DFT results

Q: What does SOGGA give for ordered Cs0.5K0.5InPb [P4mm, tetragonal]?
A: The energy of formation is -0.17 eV per atom.

Q: What does r²SCAN give for Mg3CaSi2 [Pn-3m, cubic]?
A: The energy of formation is -0.21 eV per atom.